[MACE-MPA-0 (machine-learned potential)] AlGaAs2 (Cm): volume = 23.5 Å³/atom
[PET-MAD-S 1.6 (machine-learned potential)] intermetallic LaTh3Zn2 (Fmm2): volume = 27.2 Å³/atom